First-principles data

r²SCAN predicts that LaRuGe2 in Pnma, No. 62 has a volume-normalised absorption cross-section of a small spherical particle in water over 400–700 nm of 16 μm²/μm³ and a volume-normalised absorption cross-section of a small spherical particle in water over 700–1350 nm of 5.3 μm²/μm³.

r²SCAN gives Ti6Zn5Al in Cmmm a volume-normalised absorption cross-section of a small spherical particle in water over 400–700 nm of 16 μm²/μm³ and a volume-normalised absorption cross-section of a small spherical particle in water over 700–1350 nm of 4.1 μm²/μm³.

r²SCAN predicts that Y3Zn3Ga8 in Immm, No. 71 has a volume-normalised absorption cross-section of a small spherical particle in water over 400–700 nm of 10 μm²/μm³ and a volume-normalised absorption cross-section of a small spherical particle in water over 700–1350 nm of 3.8 μm²/μm³.

r²SCAN gives Ti5Zn2C3 in R-3m, No. 166 a volume-normalised absorption cross-section of a small spherical particle in water over 400–700 nm of 14 μm²/μm³ and a volume-normalised absorption cross-section of a small spherical particle in water over 700–1350 nm of 7.8 μm²/μm³.

r²SCAN gives SrPd2SbAs in I4/mmm a volume-normalised absorption cross-section of a small spherical particle in water over 400–700 nm of 26 μm²/μm³ and a volume-normalised absorption cross-section of a small spherical particle in water over 700–1350 nm of 7.4 μm²/μm³.

r²SCAN predicts that Ta2Ru3Ga in P4/mmm, No. 123 has a volume-normalised absorption cross-section of a small spherical particle in water over 400–700 nm of 7.5 μm²/μm³ and a volume-normalised absorption cross-section of a small spherical particle in water over 700–1350 nm of 4.6 μm²/μm³.

r²SCAN gives Fe5Co3 in P4/mmm a volume-normalised absorption cross-section of a small spherical particle in water over 400–700 nm of 13 μm²/μm³ and a volume-normalised absorption cross-section of a small spherical particle in water over 700–1350 nm of 5.8 μm²/μm³.

r²SCAN predicts that Ti3Co2Au in P4/mmm, No. 123 has a volume-normalised absorption cross-section of a small spherical particle in water over 400–700 nm of 12 μm²/μm³ and a volume-normalised absorption cross-section of a small spherical particle in water over 700–1350 nm of 6.3 μm²/μm³.

r²SCAN gives Sr5AuZn2 in I4/mcm, No. 140 a volume-normalised absorption cross-section of a small spherical particle in water over 400–700 nm of 49 μm²/μm³ and a volume-normalised absorption cross-section of a small spherical particle in water over 700–1350 nm of 5.7 μm²/μm³.

r²SCAN predicts that TiTa2W2Mo4 in C2/m has a volume-normalised absorption cross-section of a small spherical particle in water over 400–700 nm of 11 μm²/μm³ and a volume-normalised absorption cross-section of a small spherical particle in water over 700–1350 nm of 4.0 μm²/μm³.

r²SCAN+rVV10 predicts that Li2Cu2HfTe4 in C2/m has a volume-normalised absorption cross-section of a small spherical particle in water over 400–700 nm of 12 μm²/μm³ and a volume-normalised absorption cross-section of a small spherical particle in water over 700–1350 nm of 2.1 μm²/μm³.

r²SCAN predicts that CuAsTe in C2/m, No. 12 has a volume-normalised absorption cross-section of a small spherical particle in water over 400–700 nm of 20 μm²/μm³ and a volume-normalised absorption cross-section of a small spherical particle in water over 700–1350 nm of 4.6 μm²/μm³.

r²SCAN predicts that NiIr3 in P-6m2, No. 187 has a volume-normalised absorption cross-section of a small spherical particle in water over 400–700 nm of 8.6 μm²/μm³ and a volume-normalised absorption cross-section of a small spherical particle in water over 700–1350 nm of 2.5 μm²/μm³.

r²SCAN predicts that MgZrAu2Zn2 in P-3m1 has a volume-normalised absorption cross-section of a small spherical particle in water over 400–700 nm of 19 μm²/μm³ and a volume-normalised absorption cross-section of a small spherical particle in water over 700–1350 nm of 8.0 μm²/μm³.

r²SCAN gives TaWO6 in Fm-3m, No. 225 a volume-normalised absorption cross-section of a small spherical particle in water over 400–700 nm of 2.2 μm²/μm³ and a volume-normalised absorption cross-section of a small spherical particle in water over 700–1350 nm of 4.9 μm²/μm³.

r²SCAN gives ZrAl3-type Pd3In in I4/mmm a volume-normalised absorption cross-section of a small spherical particle in water over 400–700 nm of 18 μm²/μm³ and a volume-normalised absorption cross-section of a small spherical particle in water over 700–1350 nm of 3.2 μm²/μm³.

r²SCAN predicts that MgZn5 in Cmmm has a volume-normalised absorption cross-section of a small spherical particle in water over 400–700 nm of 6.7 μm²/μm³ and a volume-normalised absorption cross-section of a small spherical particle in water over 700–1350 nm of 0.66 μm²/μm³.

r²SCAN predicts that Co4Pt3 in I4/mmm, No. 139 has a volume-normalised absorption cross-section of a small spherical particle in water over 400–700 nm of 13 μm²/μm³ and a volume-normalised absorption cross-section of a small spherical particle in water over 700–1350 nm of 2.8 μm²/μm³.

r²SCAN predicts that Pd6Zn2B in Fm-3m, No. 225 has a volume-normalised absorption cross-section of a small spherical particle in water over 400–700 nm of 19 μm²/μm³ and a volume-normalised absorption cross-section of a small spherical particle in water over 700–1350 nm of 3.2 μm²/μm³.

r²SCAN gives MgNi3Al9 in C2/m, No. 12 a volume-normalised absorption cross-section of a small spherical particle in water over 400–700 nm of 10 μm²/μm³ and a volume-normalised absorption cross-section of a small spherical particle in water over 700–1350 nm of 3.1 μm²/μm³.

r²SCAN gives Ca3Pd4Si4 in I-43m, No. 217 a volume-normalised absorption cross-section of a small spherical particle in water over 400–700 nm of 23 μm²/μm³ and a volume-normalised absorption cross-section of a small spherical particle in water over 700–1350 nm of 7.0 μm²/μm³.

r²SCAN predicts that KScCu2P2 in P-3m1, No. 164 has a volume-normalised absorption cross-section of a small spherical particle in water over 400–700 nm of 12 μm²/μm³ and a volume-normalised absorption cross-section of a small spherical particle in water over 700–1350 nm of 1.5 μm²/μm³.

r²SCAN gives Ti2Ta3Al3 in Pmmm, No. 47 a volume-normalised absorption cross-section of a small spherical particle in water over 400–700 nm of 13 μm²/μm³ and a volume-normalised absorption cross-section of a small spherical particle in water over 700–1350 nm of 4.3 μm²/μm³.

r²SCAN gives Hf3Si in I4/mmm, No. 139 a volume-normalised absorption cross-section of a small spherical particle in water over 400–700 nm of 13 μm²/μm³ and a volume-normalised absorption cross-section of a small spherical particle in water over 700–1350 nm of 4.8 μm²/μm³.